Task: estimate the DFT-r2SCAN result for InCuRh2 (space group Fm-3m).
Answer: ΔHf -0.21 eV per atom

Task: estimate the r²SCAN+rVV10 result for NbHPo2 (space group R3m).
Answer: magnitude of the H quadrupole coupling constant 0.029 MHz and highest zero-field quadrupole resonance frequency of the H nuclei 0.022 MHz

Q: What does r²SCAN shifted to the HSE06 gap give for YKFr2F6 (space group Fm-3m)?
A: The static refractive index n(0) is 1.51, the clamped-ion dielectric permittivity ε(∞) is 2.28, the n(589 nm) is 1.52, the constringence is 85, the direct absorption onset at α = 1 μm⁻¹ is 8.44 eV and the computed E_onset − Eg is 0.09 eV.

Q: What does DFT-r2SCAN give for Ga3Zn4La (space group P4/mmm)?
A: The average volume of lanthanum atoms by Bader partitioning is 22.8 Å³, the average volume of zinc atoms by Bader partitioning is 16.8 Å³ and the average volume of gallium atoms by Bader partitioning is 19.4 Å³.

Task: estimate the r²SCAN+rVV10 result for MgSrTl2Cl6 (space group R-3).
Answer: mean net atomic charge of Tl from Bader analysis 0.77 e, mean net atomic charge of Sr from Bader analysis 1.62 e, mean net atomic charge of Mg from Bader analysis 1.75 e and mean net atomic charge of Cl from Bader analysis -0.82 e

Task: estimate the DFT-r2SCAN result for Bi2O5B (space group Cmc21).
Answer: ρλ along the worst axis 94.3 ×10⁻¹⁶ Ω m²

Q: What does r²SCAN+rVV10 give for TiTlNaCl6 (space group P312)?
A: The Tl 6s electron count per atom (filled states) is 1.9, the centroid of the occupied Tl 6s PDOS (E_VBM = 0) is -3.01 eV, the Tl 6p electron count per atom (filled states) is 0.7, the Ti 3d electron count per atom (filled states) is 2.4, the Cl 3p electron count per atom (filled states) is 5.4 and the centroid of the occupied Cl 3p PDOS (E_VBM = 0) is -2.25 eV.

Task: estimate the r²SCAN+rVV10 result for Y7C3OI6 (space group Pmma).
Answer: electronic density of states at the Fermi level N(EF) 0.24 per eV per atom

Q: What does r²SCAN+U give for Fe2Mn3Ge3O12 (space group Ia-3d)?
A: The Pugh ratio (K/G) is 2.49, the longitudinal speed of sound is 6.58 km/s, the vt is 3.36 km/s, the average elastic wave velocity vm is 3.77 km/s, the θD is 503 K and the amorphous limit of the lattice thermal conductivity is 1.5 W/m·K.

Task: estimate the DFT-r2SCAN result for Ga3Au4Sr2Sb (space group P-4m2).
Answer: minimum gold–gallium bond distance d_min 2.53 Å, minimum gold–antimony bond distance d_min 2.79 Å and minimum strontium–gold bond distance d_min 3.45 Å

Task: estimate the DFT-r2SCAN result for Al2Rh2Mg (space group P4/mbm).
Answer: principal component of the electric field gradient at the magnesium site 1.08 ×10²¹ V/m², asymmetry parameter η of the Mg EFG tensor 0.00, magnitude of the Mg quadrupole coupling constant 5.19 MHz, highest zero-field quadrupole resonance frequency of the Mg nuclei 1.56 MHz, principal component of the electric field gradient at the rhodium site -10.2 ×10²¹ V/m² and asymmetry parameter η of the Rh EFG tensor 0.11

Task: estimate the DFT-r2SCAN result for IrRhV2 (space group Cmmm).
Answer: principal component of the electric field gradient at the vanadium site 1.85 ×10²¹ V/m², asymmetry parameter η of the V EFG tensor 0.65, magnitude of the V quadrupole coupling constant 2.32 MHz, highest zero-field quadrupole resonance frequency of the V nuclei 0.476 MHz, principal component of the electric field gradient at the rhodium site 4.30 ×10²¹ V/m² and asymmetry parameter η of the Rh EFG tensor 0.76

Q: What does r²SCAN+U give for Mn2BiO6 (space group P-31m)?
A: The effective mass of holes in the a–b plane is 2.2 m0 and the mh* along c is 4.4 m0.

Task: estimate the DFT-r2SCAN result for YbGa4Ge2 (space group I4cm).
Answer: wavelength of the dip in reflectivity 490 nm and reflectance at the dip 61 %

Task: estimate the r²SCAN+rVV10 result for Sn2SrRb2Te4 (space group C2/m).
Answer: electron effective mass along b 0.13 m0, electron mass 11° off the ab-plane normal 0.39 m0 and electron effective mass at 11° from the a axis 2.0 m0

Q: What does DFT-r2SCAN give for RuSm2Ge2 (space group C2/m)?
A: The second-order elastic constant C11 is 141 GPa, the second-order elastic constant C12 is 70.4 GPa, the second-order elastic constant C13 is 46.8 GPa, the second-order elastic constant C22 is 162 GPa, the second-order elastic constant C23 is 65.8 GPa and the second-order elastic constant C33 is 178 GPa.

Task: estimate the DFT-r2SCAN result for CuSb3P6O24 (space group R3).
Answer: ΔE_hull 0.0 meV/atom, atomization energy per atom 4.89 eV per atom, density 3.80 g/cm3 and DFT+SOC formation energy -1.946 eV per atom

Q: What does DFT-r2SCAN give for Pt3RhB2 (space group C2/m)?
A: The free-carrier plasma frequency is 5.43 eV, the RMS Fermi velocity is 6.48 ×10⁵ m/s, the bulk resistivity × electron mean free path is 12.0 ×10⁻¹⁶ Ω m², the minimum unscreened plasma frequency is 4.95 eV, the maximum plasma frequency is 5.68 eV and the ρλ product along the best axis is 11.1 ×10⁻¹⁶ Ω m².

Task: estimate the DFT-r2SCAN result for CoNb2Ge (space group P21/m) (remark: metallic, and in good metals electrons carry most of the heat).
Answer: Pugh ratio (K/G) 1.99, longitudinal speed of sound 5.90 km/s, vt 3.24 km/s, average elastic wave velocity vm 3.61 km/s, θD 430 K and amorphous limit of the lattice thermal conductivity 1.1 W/m·K

Task: estimate the DFT-r2SCAN result for Ga3Fe2Mn (space group Cmmm).
Answer: ρλ along the worst axis 23.4 ×10⁻¹⁶ Ω m²

Task: estimate the r²SCAN+rVV10 shifted to the HSE06 gap result for C13H13ClO5 (space group C2).
Answer: c-axis refractive index at 589 nm 1.58, n (E ∥ b, λ = 589 nm) 1.85 and RI (589 nm, ⊥ bc plane) 2.05

Task: estimate the DFT-r2SCAN result for NiCe (space group Cmcm).
Answer: volume per atom 20.5 Å³/atom

Q: What does DFT-r2SCAN give for AlZnNi6 (space group P-6m2)?
A: The Ni 3d electron count per atom (filled states) is 8.9, the nickel 3d band centre (filled states only, Fermi level at zero) is -2.04 eV, the Zn 3d electron count per atom (filled states) is 10, the zinc 3d band centre (filled states only, Fermi level at zero) is -7.26 eV, the Al 3p electron count per atom (filled states) is 2.6 and the aluminum 3p band centre (filled states only, Fermi level at zero) is -4.20 eV.

Q: What does DFT-HSE06 give for SrIrO4 (space group Cmc21)?
A: The computed smallest valence-to-conduction band separation at the same k-point is 1.65 eV.